Crystal & Symmetry & Case & Method & Remark & Result \\
\hline
BiAlBr6 & P-1 & holes & r2SCAN+SOC & - & peak relaxation-time-normalized power factor at 900 K 6.1 ×10¹⁰ W/(m K² s) \\
ZnCd$_{2}$Hg$_{2}$Te$_{5}$ & I-4m2, #119 & holes & r2SCAN+SOC & The undoped crystal's own electrons and holes change the coefficient by 10 μV/K or more up to 10¹⁹ per cm³ at 600 K and up to 10¹⁹ at 900 K, and the second set's often at heavier doping and lower temperature too. Those values, of which some even have their sign reversed, hang on the gap, and on giving electrons and holes the same relaxation time. r2SCAN usually makes a gap too narrow. HSE06 gives these bands a gap of 0.60 eV & maximum S²σ/τ at 600 K for abs(S) ≥ 100 μV/K 11 ×10¹⁰ W/(m K² s) \\
tungsten(IV) sulfide & P-6m2, #187 & electrons & r2SCAN+SOC & The undoped crystal's own electrons and holes change the coefficient by 10 μV/K or more up to 10¹⁸ per cm³ at 900 K, and the second set's often at heavier doping and lower temperature too. Those values hang on the gap, and on giving electrons and holes the same relaxation time. r2SCAN usually makes a gap too narrow. HSE06 gives these bands a gap of 1.59 eV & peak relaxation-time-normalized power factor at 300 K 22 ×10¹⁰ W/(m K² s); peak relaxation-time-normalized power factor at 600 K 63 ×10¹⁰ W/(m K² s); peak relaxation-time-normalized power factor at 900 K 97 ×10¹⁰ W/(m K² s) \\
Ge$_{7}$Si$_{25}$ & P1, #1 & electrons & r2SCAN+SOC & The undoped crystal's own electrons and holes change the coefficient by 10 μV/K or more up to 10¹⁸ per cm³ at 600 K and up to 10¹⁹ at 900 K, and the second set's often at heavier doping and lower temperature too. Those values hang on the gap, and on giving electrons and holes the same relaxation time. r2SCAN usually makes a gap too narrow. HSE06 gives these bands a gap of 1.03 eV & peak relaxation-time-normalized power factor at 900 K 62 ×10¹⁰ W/(m K² s) \\
Bi$_{4}$GeSe$_{7}$ & P-3m1, #164 & electrons & HSE06+SOC & - & maximum S²σ/τ at 900 K for abs(S) ≥ 100 μV/K 8.9 ×10¹⁰ W/(m K² s) \\
PtTiSi & F-43m, #216 & electrons & HSE06+SOC & - & maximum S²σ/τ at 300 K for abs(S) ≥ 100 μV/K 9.9 ×10¹⁰ W/(m K² s) \\
MgSiO3 & Pbca & holes & r2SCAN+SOC & The holes are so heavy that they may hop rather than move in bands, which the calculation assumes & peak relaxation-time-normalized power factor at 300 K 7.5 ×10¹⁰ W/(m K² s); peak relaxation-time-normalized power factor at 600 K 8.6 ×10¹⁰ W/(m K² s); peak relaxation-time-normalized power factor at 900 K 8.1 ×10¹⁰ W/(m K² s) \\
SnCdCu$_{2}$Te$_{2}$S$_{2}$ & Fmm2, #42 & holes & HSE06+SOC & - & maximum S²σ/τ at 300 K for abs(S) ≥ 100 μV/K 5.3 ×10¹⁰ W/(m K² s); maximum S²σ/τ at 600 K for abs(S) ≥ 100 μV/K 33 ×10¹⁰ W/(m K² s) \\
Zr$_{4}$MgO$_{9}$ & C2/m, #12 & holes & HSE06+SOC & The holes are so heavy that they may hop rather than move in bands, which the calculation assumes & peak relaxation-time-normalized power factor at 900 K 4.9 ×10¹⁰ W/(m K² s) \\
InYBa$_{3}$S$_{6}$ & R-3c, #167 & electrons & HSE06+SOC & - & peak relaxation-time-normalized power factor at 300 K 10 ×10¹⁰ W/(m K² s); peak relaxation-time-normalized power factor at 600 K 22 ×10¹⁰ W/(m K² s); peak relaxation-time-normalized power factor at 900 K 28 ×10¹⁰ W/(m K² s) \\
X2-scandium monosilicate & - & holes & r2SCAN+SOC & - & peak relaxation-time-normalized power factor at 600 K 13 ×10¹⁰ W/(m K² s); peak relaxation-time-normalized power factor at 900 K 15 ×10¹⁰ W/(m K² s) \\
Zr$_{8}$Sc$_{2}$O$_{19}$ & P-4m2, #115 & holes & r2SCAN+SOC & The holes are so heavy that they may hop rather than move in bands, which the calculation assumes & peak relaxation-time-normalized power factor at 300 K 4.1 ×10¹⁰ W/(m K² s); peak relaxation-time-normalized power factor at 600 K 11 ×10¹⁰ W/(m K² s); peak relaxation-time-normalized power factor at 900 K 19 ×10¹⁰ W/(m K² s) \\
CuAs$_{3}$O$_{8}$ & C2/m, #12 & holes & HSE06+SOC & The holes are so heavy that they may hop rather than move in bands, which the calculation assumes & peak relaxation-time-normalized power factor at 300 K 14 ×10¹⁰ W/(m K² s); peak relaxation-time-normalized power factor at 600 K 14 ×10¹⁰ W/(m K² s); peak relaxation-time-normalized power factor at 900 K 12 ×10¹⁰ W/(m K² s) \\
W2MoSe4S2 & P3m1 & holes & HSE06+SOC & - & maximum S²σ/τ at 600 K for abs(S) ≥ 100 μV/K 6.6 ×10¹⁰ W/(m K² s); maximum S²σ/τ at 900 K for abs(S) ≥ 100 μV/K 16 ×10¹⁰ W/(m K² s) \\
Y(NH3)(BH4)3 & Cmc21 & holes & r2SCAN+SOC & - & peak relaxation-time-normalized power factor at 600 K 26 ×10¹⁰ W/(m K² s); peak relaxation-time-normalized power factor at 900 K 30 ×10¹⁰ W/(m K² s) \\
Mg$_{4}$TeSe$_{2}$S & P-4m2, #115 & electrons & r2SCAN+SOC & - & maximum S²σ/τ at 900 K for abs(S) ≥ 100 μV/K 18 ×10¹⁰ W/(m K² s) \\